Calculated properties

InI3, sheet by r²SCAN -> electron affinity 4.5 eV
magnesium orthogermanate in P3̄m1 by MACE-MPA-0 (machine-learned potential) -> lowest optical phonon at the zone centre (negative if imaginary) 122.0 cm⁻¹
BaPbTi₂O₆ in P4/mmm by LDA -> density 7.386 g/cm³, mean distance to the nearest neighbour 2.114 Å, lattice constant a 3.923 Å, lattice constant c 7.832 Å, mean distance from the Ti site to its 6 nearest neighbours 1.960 Å
Cs₂VPbBr₆ in Fm3̄m by GGA-PBEsol -> shear modulus (Hill average) 12.42 GPa, Young's modulus (Hill average) 32.40 GPa, elastic constant C11 59.42 GPa, elastic constant C12 11.61 GPa, elastic constant C44 7.76 GPa, largest spin moment on one atom 2.561 μB